Within GGA-PBE, Ti3Pt2NiGe3 in I-4m2 (remark: without LO-TO splitting) is found to have an ω<sub>max</sub>(Γ) of 284 cm⁻¹.
Within rev-vdW-DF2, a sheet of TaTi<sub>2</sub>Se<sub>6</sub> in C2/m (1 layer) (remark: doubtful: it includes the strain energy of another functional's geometry) is found to have a ΔE<sub>f</sub> of -0.96 eV per atom.
Within LDA, a sheet of H<sub>4</sub>CdZnO<sub>4</sub> in P2/m (2 layers) is found to have an EA of 2.18 eV.
A Cl_{O} center (6-fold site) in HfO6RuSr2 in I4/m (8.33% Cl-doped) was studied in r²SCAN, where its total spin magnetic moment of the cell equals 3 Bohr magnetons and its largest atomic spin magnetic moment equals 1.385 Bohr magnetons.
Cd10Hg2SeSTe10 in P1, triclinic was studied in optB88-vdW (remark: doubtful: it includes the strain energy of another functional's geometry), where its ΔE<sub>f</sub> equals -0.36 eV per atom.
Within GGA-PBE, a neutral B interstitial in α-iron disilicide (24-atom cell) is found to have a near-Fermi-level density of states (DOS, window half-width ≈ 0.4 eV) of 0.440 states/eV per atom, a spin polarization P close to the Fermi level of 9.19 % and a largest atomic spin magnetic moment of 0.205 Bohr magnetons.
Within GGA-PBE, the (11-20) face of lithium bismuthate (LiBiO<sub>3</sub>) in R-3c (8.2 Å film) is found to have an EA of 7.03 eV.
In<sub>2</sub>GaAlP<sub>4</sub> in P3m1 was studied in HSE06@PBE, where its calculated E<sub>g</sub> (direct) equals 1.387 eV.
Within MEAM (force field), face-centered cubic silver (111) (14.4 Å film) is found to have a γ<sub>surf</sub> of 0.83 J/m². Measurements on Ag (Fm-3m) find a mean surface energy of 1.12 J/m² (at the melting point).
Within GGA-PBE, NiCu<sub>2</sub> in Fmmm is found to have a volume per atom of 11.5 Å^3/atom.
Within LDA, epsilon-AuSn<sub>2</sub> (100) (6.9 Å film) is found to have a work function Φ of 4.26 eV.
Within GGA-PBE, a neutral As-on-Ga antisite (next to 3 As and 1 P) in CuPt-ordered Ga2PAs in R3m (28-atom cell) is found to have a mean radial displacement of the defect's first coordination shell (positive outward) of 0.133 Å and a largest atomic shift in the host crystal of 0.229 Å.